Simulation summary

When NbWGeSi$_3$ (space group P4mm) is calculated with DFT-r2SCAN, the a-axis lattice constant is 3.261 Å and the c-axis lattice parameter is 8.109 Å. We ran DFT-r2SCAN on TiVN$_2$ (space group P4/mmm) and found that its density of states N(E) averaged over approximately E$_F$ ± 0.4 eV is 0.659 states/eV per atom, its polycrystalline shear modulus in the Voigt-Reuss-Hill approximation is 182.9 GPa, its VRH-averaged elastic modulus E is 459.4 GPa, its isotropic Poisson ratio (VRH) is 0.256, its polycrystalline longitudinal elastic wave velocity v$_l$ is 9.812 km s⁻¹ and its polycrystalline transverse sound velocity is 5.620 km s⁻¹. When CsPbTlBr6 (space group P312) is calculated with DFT-HSE06, the theoretical E$_g$ is 2.42 eV. We ran DFT (LDA) on the (100) surface plane of HfNi$_2$Si$_2$ (space group P4/nmm) (7.4 Å thick film) and found that its E$_{vac}$ − E$_F$ is 4.66 eV. When As incorporated on the Bi sublattice in Ti$_4$C$_3$Bi (space group P6$_3$/mmc) (dopant: As, 25%) is calculated with DFT-HSE06, the density of states N(E) averaged over approximately E$_F$ ± 0.4 eV is 0.334 states/eV per atom. When a neutral Se vacancy in Sc$_4$As$_3$Se (space group Cmmm) (supercell of 32 atoms) is calculated with DFT-r2SCAN, the density of states N(E) averaged over approximately E$_F$ ± 0.4 eV is 0.296 states/eV per atom. When a neutral Li interstitial in MgLu2TiO6 (space group P21/c) (40-atom cell) is calculated with r2SCAN50 (remark: doubtful), the theoretical largest gap near E$_F$ is 5.076 eV. When In$_2$Al$_3$P$_4$Sb (space group R3m) is calculated with PET-MAD-S 1.6 (machine-learned potential), the frequency of the lowest Γ-point optical mode (negative values denote imaginary frequencies) is 42.20 cm^-1. When the (001) surface of HfCoSi2 (space group Cmcm) (5.8 Å film) is calculated with HSEsol, the E$_{vac}$ − E$_F$ is 4.60 eV. We ran DFT-PBEsol on a neutral Sr vacancy (next to 12 Pt and 4 Sr) in Sr$_3$Pt$_8$Zn (space group Cm) (supercell of 36 atoms) and found that its density of states N(E) averaged over approximately E$_F$ ± 0.4 eV is 0.514 states/eV per atom. When the (010) surface plane of Ba$_5$ZnIn$_2$ (space group Pbam) (14.1 Å thick film) is calculated with DFT-r2SCAN, the mean nearest-neighbour distance is 3.512 Å, the slab thickness between the outermost nuclei is 13.68 Å and the shortest interatomic distance is 3.366 Å. We ran r2SCAN+D3(BJ) on As incorporated on the Se sublattice in Ge$_2$S$_3$Se (space group Cm) (1 in every 6 substituted) and found that its energy of substitution is 1.42 eV. We ran TM on NbNiSi (space group Pnma) (remark: doubtful: it includes the strain energy of another functional's geometry) and found that its formation energy per atom is -0.84 eV per atom. We ran MACE-MPA-0+D3(BJ) (machine-learned potential) on YBiO3 (space group R3c) and found that its V/N is 15.8 Å3/atom. We ran DFT-r2SCAN on the (100) surface plane of LaCoGe$_3$ (space group I4mm) (4.3 Å thick film) and found that its mean nearest-neighbour distance is 2.511 Å, its slab thickness between the outermost nuclei is 2.659 Å and its shortest interatomic distance is 2.333 Å. When the (10-11) surface of Ag2CuAl2 (space group R-3m) (4.9 Å film) is calculated with PET-OMat-S (machine-learned potential), the surface energy per unit area is 0.89 J m⁻². We ran DFT-PBEsol on O incorporated on the F sublattice (2-fold site) in LiTl$_4$F$_5$ (space group I4/m) (1 in every 15 substituted) and found that its energy of substitution is 3.43 eV. We ran DFT-PBEsol on neutral Se on the Pd site (12-fold site) in Pd$_5$SnSe (space group P4/mmm) (supercell of 28 atoms) and found that its density of states N(E) averaged over approximately E$_F$ ± 0.4 eV is 0.545 states/eV per atom. We ran HSE12 on a 2D sheet of HfZrSnS$_6$ (space group R3) (2L) and found that its theoretical lowest direct band-gap energy E$_{dir}$ is 2.248 eV. When a neutral C interstitial in Si6C5Ge (space group C222) (72-atom cell, from the pure elements) is calculated with DFT (LDA) (remark: doubtful: it includes the strain energy of another functional's geometry), the formation energy is 3.83 eV. When Co incorporated on the Fe sublattice (next to 4 Fe and 8 Ni) in Fe$_5$Ni$_4$ (space group I4/mmm) (1 in every 15 substituted) is calculated with DFT-r2SCAN, the energy of substitution is -0.27 eV. When a neutral Cu vacancy (next to 9 Al and 3 Mo) in WMoCu2Al8 (space group P312) (36-atom cell, from the pure elements) is calculated with DFT-PBEsol, the formation energy is 1.25 eV. We ran DFT-r2SCAN on Zr$_4$FeCu$_3$ (space group P4/mmm) and found that its magnetic moment per atom is 0.28 μB per atom. When the (100) surface plane of AuInTe$_2$ (space group P2$_1$) (13.7 Å thick film) is calculated with optB88-vdW, the electron affinity χ is 4.85 eV. We ran DFT-PBEsol on LiCu$_2$AgZrSe$_4$ (space group P$\bar{4}$2m) and found that its CBM effective mass is 0.27 m₀. We ran DFT-r2SCAN on a neutral Zn vacancy (next to 2 V and 10 Zn) in VZn$_7$ (space group Fm$\bar{3}$m) (supercell of 32 atoms) and found that its average outward breathing displacement of the defect's nearest neighbours is -0.233 Å and its maximum host-atom displacement Δr$_{max}$ is 2.555 Å. When the (001) surface plane of ScAlGe (space group I4/mmm) (13.7 Å thick film) is calculated with r2SCAN+rVV10, the density of states N(E) averaged over approximately E$_F$ ± 0.2 eV is 0.424 states/eV per atom. We ran DFT-PBEsol on a neutral Ni-on-Mn antisite in Mn2CoPtNi8 (space group P2/m) (24-atom cell) and found that its average outward breathing displacement of the defect's nearest neighbours is -0.016 Å and its maximum host-atom displacement Δr$_{max}$ is 0.035 Å. When the (11$\bar{2}$0) surface plane of Y$_2$LuScO$_6$ (space group P$\bar{6}$m2) (5.4 Å thick film) is calculated with DFT-PBEsol, the surface energy per unit area is 1.39 J m⁻². When YMn2Ga4 (space group I4/mmm, No. 139) is calculated with HSEsol, the magnetic moment per atom is 0.98 μB per atom. We ran DFT-r2SCAN on Ti incorporated on the Lu sublattice in Lu$_3$Al$_5$O$_{12}$ garnet (1 in every 12 substituted) and found that its energy of substitution is 2.83 eV. We ran DFT-PBEsol on the (010) surface plane of Ti$_3$Pt$_2$PdZn$_2$Al (space group Amm2) (19.3 Å thick film) and found that its theoretical E$_g$ is 0.00 eV.